Computed values

## Ir2 Ti1 in Cmcm
HSE06 hybrid DFT results
remark: doubtful: it includes the strain energy of another functional's geometry
ΔEf: -0.66 eV per atom

## Cl3 Rb1 Sr1 in P4/mbm
HSE06 hybrid DFT results
ΔEf: -2.41 eV per atom